First-principles data

In2AlTeSe2 (space group Cm), (001) plane strained biaxially by -1% / HSE06+D3 / theoretical band-gap energy: 1.76 eV
Rb2MgGeS4 (space group I-42m) / HSE06 / theoretical band-gap energy: 4.17 eV
In2Te (space group Cmcm), under 1 GPa / HSE06 / theoretical band-gap energy: 0.00 eV
RhSn2 (space group Cmce), uniaxial strain ε = -1% along [100] / HSE12 / theoretical band-gap energy: 0.00 eV [measured: unstrained RhSn2 (C16, I4/mcm): band gap = 0 eV (a metal, no gap)]